monoclinic RhAl15Bi8As8 (C2) was studied in r²SCAN+rVV10, where its D_calc equals 5.43 g/cm3, its ΔE vs. competing phases equals 185 meV per atom and its E_coh equals 3.54 eV per atom. CaCoOS (P63mc) was studied in r²SCAN+U, where its D_calc equals 3.58 g/cm3. tetragonal scheelite bismuth vanadate was studied in r²SCAN, where its D_calc equals 7.06 g/cm3, its ΔE vs. competing phases equals -61 meV per atom and its E_coh equals 5.17 eV per atom. As measured, BiVO4 (pucherite, Pbcn) has a density of 6.57 g/cm³. K2SiAs2 (Ibam) was studied in r²SCAN+rVV10, where its D_calc equals 2.94 g/cm3, its ΔE vs. competing phases equals -87 meV per atom and its E_coh equals 3.14 eV per atom. Within r²SCAN+rVV10, monoclinic Mg2ZnS3 (Cc) is found to have a D_calc of 2.71 g/cm3, a ΔE vs. competing phases of 50 meV per atom and an E_coh of 3.83 eV per atom. Within r²SCAN, In8SbAs7 (F-43m) is found to have a D_calc of 5.54 g/cm3, a ΔE vs. competing phases of 13 meV per atom, an E_coh of 2.97 eV per atom and a density of states at the Fermi energy of 0.00 per eV per atom. Within r²SCAN+rVV10, monoclinic Sr(N3)2 (strontium azide) (P2_1/m) is found to have a D_calc of 2.91 g/cm3, a ΔE vs. competing phases of 63 meV per atom and an E_coh of 4.67 eV per atom. Experiment gives Sr(N3)2 (Fddd) a density of 2.73 g/cm³. monoclinic CoTeO4 (P2_1/c) was studied in r²SCAN, where its D_calc equals 6.24 g/cm3, its ΔE vs. competing phases equals 22 meV per atom and its E_coh equals 4.20 eV per atom.